K₂Na₂CdSbAs (R3m) by DFT-r2SCAN → V/N 36.0 Å^3/atom
Mn3C (Pnma) by DFT-r2SCAN → V/N 10.7 Å^3/atom
CaY₂O₄ (Fd-3m) by DFT-r2SCAN → crystal density 4.23 g cm⁻³, energy relative to competing phases 57 meV/atom, crystal binding energy relative to isolated atoms 6.73 eV atom⁻¹
Ba₂LaTc₂O₆N (I4/mmm) by DFT-r2SCAN → ΔEf -2.34 eV atom⁻¹
GeSiSe₄ (Pmna) by r2SCAN+rVV10 → calculated minimum direct band gap 1.85 eV
RuTeS (P-3m1) by r2SCAN+rVV10 → ΔEf -0.25 eV atom⁻¹
RbTlO₂ (I-42d) by DFT-r2SCAN → V/N 20.1 Å^3/atom
Fe₃Ga₂ (R-3m), (02-21) surface by DFT-r2SCAN (remark: perhaps lowered by a distortion) → surface energy γ 1.58 J/m^2